Ti13W2O32 [Pmm2] by r2SCAN+U => calculated density 4.91 g/cm³, energy relative to competing phases 47 meV per atom
TiNiGe [Pnma] by r²SCAN => calculated density 7.24 g/cm³, E_coh per atom 5.11 eV per atom, N(EF) 0.118 per eV per atom; vs lab value: density = 7.11 g/cm³ (NiTiSi type, 293 K, X-ray density, X-ray diffraction)
monoclinic V3Ni10Si [C2/m, monoclinic] by r2SCANh => calculated density 8.41 g/cm³, energy relative to competing phases 45 meV per atom
AgTaF8 [Cmcm] by r2SCAN+rVV10 => calculated density 5.51 g/cm³, energy relative to competing phases 34 meV per atom, E_coh per atom 4.39 eV per atom
rhombohedral Re2Pd3 [R-3m, rhombohedral] by r²SCAN => calculated density 15.69 g/cm³, energy relative to competing phases 152 meV per atom, E_coh per atom 5.36 eV per atom, N(EF) 0.96 per eV per atom
hexagonal Ti2Sn2N [P63/mmc, hexagonal] by r²SCAN => calculated density 6.87 g/cm³, E_coh per atom 4.98 eV per atom, N(EF) 0.60 per eV per atom
Ag2ZnSnS4 [I-4] by r2SCAN+rVV10 => calculated density 4.85 g/cm³, energy relative to competing phases 8 meV per atom, E_coh per atom 3.46 eV per atom; vs lab value: density = 4.822 g/cm³ (pirquitasite, calculated from X-ray cell, X-ray diffraction)
orthorhombic TiW4C5 [Amm2, orthorhombic] by r²SCAN => calculated density 13.37 g/cm³, energy relative to competing phases 222 meV per atom, E_coh per atom 7.60 eV per atom, N(EF) 0.40 per eV per atom
tetragonal Ba5Sb2O2 [P4/mmm, tetragonal] by r²SCAN => calculated density 5.27 g/cm³, energy relative to competing phases 38 meV per atom, E_coh per atom 4.30 eV per atom
orthorhombic B3ON2F [P212121, orthorhombic] by r2SCAN+rVV10 => calculated density 2.21 g/cm³, energy relative to competing phases 28 meV per atom, E_coh per atom 6.58 eV per atom
BiScTe3 [R3m] by r²SCAN => calculated density 6.33 g/cm³, energy relative to competing phases 26 meV per atom, E_coh per atom 3.46 eV per atom
V3W2O12 [Pbcn] by r²SCAN => calculated density 4.39 g/cm³, energy relative to competing phases 66 meV per atom, E_coh per atom 6.19 eV per atom, N(EF) 0.18 per eV per atom
tetragonal Ca2CuO2I2 [P4/mcc, tetragonal] by r2SCAN+U+rVV10 => calculated density 4.56 g/cm³, energy relative to competing phases 22 meV per atom
triclinic La3MnW5ReO24 [P1, triclinic] by r²SCAN => calculated density 6.51 g/cm³, energy relative to competing phases 40 meV per atom, E_coh per atom 6.45 eV per atom
Pt3GaSi5 [Pmn21] by r²SCAN => calculated density 9.05 g/cm³, energy relative to competing phases 104 meV per atom, E_coh per atom 5.21 eV per atom, N(EF) 0.39 per eV per atom
Zr2NiSi4Te2 [I4/mmm] by r²SCAN => calculated density 5.66 g/cm³, energy relative to competing phases 5 meV per atom, E_coh per atom 5.07 eV per atom, N(EF) 0.26 per eV per atom
delafossite AgRhO2 [R-3m, rhombohedral] by r²SCAN => calculated density 7.91 g/cm³, energy relative to competing phases -1 meV per atom, E_coh per atom 4.22 eV per atom
tetragonal Y2Ge2SCl [P4/nmm, tetragonal] by r2SCAN+rVV10 => calculated density 5.22 g/cm³, energy relative to competing phases 54 meV per atom, E_coh per atom 5.13 eV per atom, N(EF) 0.13 per eV per atom
Ba3RuO6 [P21/c] by r2SCAN+rVV10 => calculated density 6.15 g/cm³, energy relative to competing phases 65 meV per atom, E_coh per atom 5.37 eV per atom
orthorhombic Y12Si24N43 [Cmm2, orthorhombic] by r²SCAN => calculated density 4.15 g/cm³, energy relative to competing phases 32 meV per atom, E_coh per atom 6.14 eV per atom
monoclinic In2TiO2 [C2/m, monoclinic] by r²SCAN => calculated density 5.70 g/cm³, energy relative to competing phases 124 meV per atom, E_coh per atom 4.90 eV per atom, N(EF) 0.37 per eV per atom
rhombohedral CaSn2N2 [R-3m, rhombohedral] by r2SCAN+rVV10 => calculated density 5.56 g/cm³, energy relative to competing phases 98 meV per atom, E_coh per atom 4.21 eV per atom
hexagonal Ti7WC8 [P63/mmc, hexagonal] by r²SCAN => calculated density 6.30 g/cm³, energy relative to competing phases 9 meV per atom, E_coh per atom 7.25 eV per atom, N(EF) 0.12 per eV per atom
rhombohedral ScReC2 [R3m, rhombohedral] by r²SCAN => calculated density 9.74 g/cm³, energy relative to competing phases 60 meV per atom, E_coh per atom 7.09 eV per atom, N(EF) 0.05 per eV per atom